When CoIrCl6 in P1, #1 is calculated with r²SCAN+U+rVV10, the average QTAIM charge of Co is 1.26 e, the average QTAIM charge of Ir is 1.21 e and the average QTAIM charge of Cl is -0.41 e. We ran r2SCAN on Sr2Ag2In in P4/mbm, #127 and found that its average QTAIM charge of Sr is 1.33 e, its average QTAIM charge of Ag is -0.96 e and its average QTAIM charge of In is -0.74 e. We ran r²SCAN+rVV10 on Ca3In2Br8 in C2/m, #12 and found that its average QTAIM charge of Ca is 1.56 e, its average QTAIM charge of In is 0.77 e and its average QTAIM charge of Br is -0.78 e. We ran r2SCAN on La3IrIn5 in P-62m, #189 and found that its average QTAIM charge of La is 1.37 e, its average QTAIM charge of Ir is -1.58 e and its average QTAIM charge of In is -0.51 e.